First-principles data

Ba3InP (#12) | r2SCAN+rVV10 | Ba 5p orbital occupancy per atom 6.0 | occupied Ba 5p band center relative to the Fermi level -14.16 eV | In 5s orbital occupancy per atom 1.5 | occupied In 5s band center relative to the Fermi level -5.00 eV | In 5p orbital occupancy per atom 3.1 | occupied In 5p band center relative to the Fermi level -0.99 eV